F atom elimination from TaHF upon gas-phase electron capture to leave the TaH⁻ anion | CCSD(T)//ωB97X-D3(BJ) (remark: not checked against measurements; a ground state's spin is unsure) | thermochemical threshold energy at 0 K: 5.50 eV